DFT results

[r2SCAN] In3Rb2 (space group I4/mmm, No. 139): average Bader charge of Rb = 0.71 e, average Bader charge of In = -0.48 e
[r2SCAN] VRh4Zn2Sn (space group P4/mmm): average Bader charge of V = 1.25 e, average Bader charge of Rh = -0.72 e, average Bader charge of Zn = 0.43 e, average Bader charge of Sn = 0.78 e
[r²SCAN+U] Li2PuF6 (space group P-31m): average Bader charge of Li = 0.92 e, average Bader charge of Pu = 2.79 e, average Bader charge of F = -0.77 e
[r2SCAN] Ag2MnS4Si (space group I-42m, No. 121): average Bader charge of Ag = 0.44 e, average Bader charge of Mn = 1.25 e, average Bader charge of Si = 2.67 e, average Bader charge of S = -1.20 e
[r²SCAN+rVV10] CuKPuS2Se (space group P21/m, No. 11): average Bader charge of K = 0.82 e, average Bader charge of Cu = 0.40 e, average Bader charge of Pu = 1.89 e, average Bader charge of Se = -0.84 e, average Bader charge of S = -1.13 e
[r2SCAN] Ca5N2Sn3Sr2 (space group Cmmm, No. 65): average Bader charge of Sr = 1.32 e, average Bader charge of Ca = 1.35 e, average Bader charge of Sn = -1.78 e, average Bader charge of N = -2.05 e
[r²SCAN+U] NiMnF6 (space group R-3): average Bader charge of Ni = 1.58 e, average Bader charge of Mn = 2.29 e, average Bader charge of F = -0.65 e
[r2SCAN] TiCrAg (space group P4/nmm): average Bader charge of Ti = 0.99 e, average Bader charge of Cr = -0.51 e, average Bader charge of Ag = -0.48 e
[r2SCAN] GaPt3Rh (space group Cmcm, No. 63): average Bader charge of Rh = 0.01 e, average Bader charge of Pt = -0.31 e, average Bader charge of Ga = 0.93 e
[r2SCAN] Ba3FeN3 (space group P63/m, No. 176): average Bader charge of Ba = 1.24 e, average Bader charge of Fe = 0.87 e, average Bader charge of N = -1.50 e
[r²SCAN+U] Fe3Li4O16P4Sb (space group P1, No. 1): average Bader charge of Li = 0.91 e, average Bader charge of Fe = 1.49 e, average Bader charge of Sb = 1.50 e, average Bader charge of P = 3.86 e, average Bader charge of O = -1.56 e
[r²SCAN+rVV10] BaCl6Sn2 (space group C2/m, No. 12): average Bader charge of Ba = 1.65 e, average Bader charge of Sn = 1.30 e, average Bader charge of Cl = -0.71 e
[r²SCAN+U+rVV10] Ba2I6Mn (space group P21/c, No. 14): average Bader charge of Ba = 1.52 e, average Bader charge of Mn = 1.21 e, average Bader charge of I = -0.71 e
[r2SCAN] Pd4Pt4Sb (space group I4/mmm): average Bader charge of Pd = -0.01 e, average Bader charge of Pt = -0.21 e, average Bader charge of Sb = 0.91 e
[r2SCAN] AuCa2Si3Zn4 (space group P-4m2, No. 115): average Bader charge of Ca = 1.41 e, average Bader charge of Au = -0.97 e, average Bader charge of Zn = 0.04 e, average Bader charge of Si = -0.67 e
[r2SCAN] Ce3O3S2 (space group Pnma, No. 62): average Bader charge of Ce = 2.13 e, average Bader charge of O = -1.28 e, average Bader charge of S = -1.27 e